Computed values

Within ωB97M-V//ωB97X-D3(BJ), gaseous B(SH)2⁻ (anion of: bis(sulfanyl)boron) is found to have a ground-state spin multiplicity of 1.

Within ωB97M-V//ωB97X-D3(BJ), gaseous SeF3⁺ (cation of: selenium trifluoride) is found to have a ground-state spin multiplicity of 1.

gaseous RuO2Cl2 (name: dichlorodioxoruthenium) was studied in ωB97M-V//ωB97X-D3(BJ), where its ground-state spin multiplicity equals 1.

gaseous BiI was studied in ωB97M-V//PBE0-D3(BJ) (remark: spin-orbit coupling is treated only roughly), where its ground-state spin multiplicity equals 3.

Within ωB97M-V//ωB97X-D3(BJ), gaseous MnMe(CO)⁺ (cation of: carbonyl(methyl)manganese) is found to have a ground-state spin multiplicity of 6.

gaseous GaClI⁺ (cation of: chloroiodogallium) was studied in ωB97M-V//ωB97X-D3(BJ), where its ground-state spin multiplicity equals 1.

Within ωB97M-V//ωB97X-D3(BJ), gaseous MoCl2(CO)2⁺ (cation of: dicarbonyldichloromolybdenum) is found to have a ground-state spin multiplicity of 2.

gaseous Se(CF3)⁺ (cation of: (trifluoromethyl)selenium) was studied in ωB97M-V//ωB97X-D3(BJ), where its ground-state spin multiplicity equals 3.

Within ωB97M-V//ωB97X-D3(BJ), gaseous IrH2Cl⁻ (anion of: chlorodihydridoiridium) is found to have a ground-state spin multiplicity of 2.

gaseous Nb(NEt2)⁺ (rearranged, cation of: (diethylamido)niobium) was studied in ωB97M-V//ωB97X-D3(BJ), where its ground-state spin multiplicity equals 4.

Within ωB97M-V//ωB97X-D3(BJ), gaseous Al(O2CH) (name: (formato)aluminium) is found to have a ground-state spin multiplicity of 1.

Within ωB97M-V//PBE0-D3(BJ), gaseous Ir(Me-amd)(C2H4)2 (Me-amd: N,N'-dimethylacetamidinato) is found to have a ground-state spin multiplicity of 1.

Within ωB97M-V//ωB97X-D3(BJ), gaseous W(CO)4(PH3)⁺ (cation of: tetracarbonyl(phosphine)tungsten) is found to have a ground-state spin multiplicity of 2.

Within ωB97M-V//ωB97X-D3(BJ), gaseous Re(OMe) (name: methoxorhenium) is found to have a ground-state spin multiplicity of 5.

Within ωB97M-V//ωB97X-D3(BJ), gaseous PHF⁺ (cation of: fluorohydridophosphorus) is found to have a ground-state spin multiplicity of 1.

gaseous SiH3O⁺ (rearranged, cation of: siloxy radical) was studied in ωB97M-V//ωB97X-D3(BJ), where its ground-state spin multiplicity equals 1.

gaseous Ir(NH2)⁺ (cation of: amidoiridium) was studied in ωB97M-V//ωB97X-D3(BJ), where its ground-state spin multiplicity equals 4.

Within ωB97M-V//ωB97X-D3(BJ), gaseous AlH(SMe)⁻ (anion of: hydrido(methanethiolato)aluminium) is found to have a ground-state spin multiplicity of 1.

gaseous AlMe(NHtBu)⁺ (cation of: (tert-butylamido)(methyl)aluminium) was studied in ωB97M-V//ωB97X-D3(BJ), where its ground-state spin multiplicity equals 1.

Within ωB97M-V//PBE0-D3(BJ), gaseous Mo(EtCp)2H2 is found to have a ground-state spin multiplicity of 1.

gaseous MoCl5(CO) was studied in ωB97M-V//PBE0-D3(BJ), where its ground-state spin multiplicity equals 2.

gaseous Fe(O2CH)⁺ (cation of: (formato)iron) was studied in ωB97M-V//ωB97X-D3(BJ), where its ground-state spin multiplicity equals 5.

gaseous MoMeF⁻ (anion of: fluoro(methyl)molybdenum) was studied in ωB97M-V//ωB97X-D3(BJ) (remark: a ground state's spin is unsure), where its ground-state spin multiplicity equals 6.

Within ωB97M-V//PBE0-D3(BJ), gaseous In(iPr-amd) (iPr-amd: N,N'-diisopropylacetamidinato) is found to have a ground-state spin multiplicity of 1.